DFT results

- Ag₂GaBSSe₃ (space group P1, #1): DFT (r2SCAN) mean distance from Ga to its 4 nearest neighbours 2.397 Å
- MgC2 (space group P42/mnm): r2SCAN+rVV10 volume 13 Å³/atom